First-principles data

Q: What does band alignment in G0W0 (on r²SCAN's bands) give for the (20-1) surface of Y2Cl3 (C2/m)?
A: The IP (G0W0) is 4.33 eV and the G0W0 electron affinity of the most stable surface is 2.82 eV.